Calculated properties

[r²SCAN] Hf2Nb2C3 (C2/m): average nearest-neighbor distance at the 5-coordinate Hf site = 2.299 Å
[PBEsol] Hf3VO8 (Pm): average nearest-neighbor distance at the 5-coordinate Hf site = 2.009 Å